DFT results

Crystal, Space group, Case, Functional, Result
Mg2NbN3 (magnesium niobium nitride), C2/c, -, r²SCAN, electronic part of the relative permittivity at the r²SCAN level 6.04
MgZn2Te3 (magnesium zinc telluride), Cc, Rh atom occupying a Mg lattice site (Rh_Mg), the study of a defect in HSE06 (with r2SCAN+rVV10's lattice and size correction), donor ionisation energy EC − ED calculated with HSE06 2.55 eV; acceptor transition level of the defect above the valence band maximum (HSE06) 1.41 eV; deepest defect transition level measured from the nearer of the VBM and CBM (HSE06) 1.18 eV
ScHfN2 (scandium hafnium nitride), P63/mmc, -, r2SCAN+rVV10, cell volume per atom 11.4 Å³ per atom
RbSnIO6, P6322, start: r²SCAN, GW (G₀W₀@r2SCAN), calculated bandgap energy 5.24 eV